At the DFT (r2SCAN) level, S on O's site next to a vacancy of O in monoclinic HfO2 (P21/c) (on the O site with 3 Hf neighbours at a mean 2.08 Å and the O site with 3 Hf neighbours at a mean 2.08 Å, net spin 1 μB at charge -1 and 0 μB at charge -2) (remark: it has rearranged away from the named sites; one charge is never the lowest (negative U); the host also self-traps holes; such values missed their lab check) shows an emission FWHM at 0 K for hole capture in charge state -2 of 0.43 eV.